r2SCAN0 run on OsO4 in C2/c finished: lattice constant a = 9.426 Å, lattice constant b = 4.486 Å, lattice constant c = 8.580 Å, cell angle β = 116.46 degrees
vdW-DF2 run on rock-salt ThN in Fm-3m finished: lattice constant a = 5.292 Å; vs measured: a = 5.158 Å